Formula, Symmetry, Case, Theory, Remark, Result, expt.
(1 1 0)-oriented rutile O2Pb surface, -, d_slab = 14.1 Å, HSEsol, -, theoretical bandgap energy 0.7 eV, "bulk O2Pb (β, P42/mnm): optical gap 1.7 eV"
RhPdZnGa, F-43m, "(110) surface, 12.7 Å film", r2SCAN, -, average DOS within approximately ±0.2 eV of the Fermi level 0.324 states/eV per atom, -
CrKO2, #194, "neutral V_Cr, 32 atoms/cell", HSE12, not the ground state; doubtful, theoretical width of the largest electronic gap close to EF 0.927 eV, -
Sc5Co4Sn, P4/mmm, -, HSE06, doubtful, spin polarization near EF 15.08 %; maximum local spin moment 1.440 μ_B, -